First-principles data

Hf₂Pt₃ (I4/mmm) by SCAN+rVV10 => density of states within about 0.2 eV of the Fermi level 0.382 states/eV per atom